amorphous GaF3, ligand transfer F* + TiCl4 → Cl* + TiFCl3, which hands Cl to a top Ga atom (originally bonded to 5 F), 1.39 nm² cell by r2SCAN+rVV10 (remark: one site of one small amorphous model; the saddle may be that of another motion) -> qTS(F) of the reacting atom (Bader) -0.72 e, qTS(Ga) of the reacting atom (Bader) 2.06 e, qTS(Ti) of the reacting atom (Bader) 2.15 e, qTS(Cl) of the reacting atom (Bader) -0.55 e
regular N atom (as a self-trapping site) near the interface of SiO2 on Si3N4, distance to interface 1 = 3.1 Å, in a-Si₃N₄, Si coordination number 3 by HSE06 (remark: one site in one model; the glass itself may hold the carrier; this method missed its lab check) -> thermodynamic transition level ε(-1/-2) relative to the valence band maximum of amorphous Si₃N₄ 3.86 eV, depth of the (-1/-2) defect level below the conduction band edge of amorphous Si₃N₄ 0.59 eV, thermodynamic transition level ε(-1/-2) relative to the valence band maximum of amorphous SiO₂ 6.27 eV, depth of the (-1/-2) defect level below the conduction band edge of amorphous SiO₂ 1.20 eV
unpassivated Co(0001) surface, reaction SiH2Cl* → SiH2* + Cl* (further dissociation; following SiH2Cl2 → SiH2Cl* + Cl*; the grafted Si is bonded to three Co of the surface), 0.84 nm² surface cell by r2SCAN+rVV10 -> E_ZPE(TS) − E_ZPE(initial state) 0.00 eV, ZPE correction to the reaction energy 0.00 eV
reaction Ir(CH2CHCHCH2)(Cp)* → Ir(cyclo[CCHCHCHCH])(CH2CHCHCH2)* + H* on Ir(111) precovered with 1.9 (Cp) per nm², surface cell area 1.61 nm² by harmonic transition-state theory on r2SCAN+rVV10//rev-vdW-DF2 (remark: the same calculation in rev-vdW-DF2 missed its lab check on clean surfaces' barriers; the layer has a lower arrangement that the search missed; any barrier to entering the layer is left out; may be too fast, as any rise to the separated fragments isn't counted) -> base-10 logarithm of the reaction probability per incident gas molecule at 300 °C, if not blocked by the layer 0.0